Calculated properties

We ran LAK on r2SCAN geometries on Ge-doped 3C-SiC (F-43m) with 3.12% of the C sites substituted (1.5×10²¹ cm⁻³) (periodic neutral impurities, r2SCAN lattice of the undoped host, spin-orbit coupling neglected) (remark: not checked against measurements; the valence band edge is ill-defined) and found that its energy of the lowest VBM-derived level in the doped crystal relative to the undoped VBM is -0.410 eV, its lowest-sublevel spectral weight of the split valence band edge E_v is 49 %, its doping-induced shift of the second-lowest sublevel of the split valence band edge is 0.532 eV and its spectral weight carried by the second-lowest component of the split valence band maximum is 48 %.